crystal, case, method, remark, shortest O-Zr bond length between adsorbate and surface [angstrom], "shortest H-bond donated by the adsorbate (O–H···O, H···acceptor distance) [angstrom]", largest change in O–H bond distance upon adsorption [angstrom], largest change in C–O bond distance upon adsorption [angstrom], largest change in C–H bond distance upon adsorption [angstrom]
"acetic acid adsorbed on hydroxylated monoclinic ZrO2(-111), with 4.5 bridging OH per nm²", "undissociated, 0.75 molecules/nm²", r²SCAN+rVV10, "at best metastable, as a reacted form is lower in r2SCAN+rVV10; a bond of the surface opens", 2.22, 1.35, 0.129, -0.072, 0.002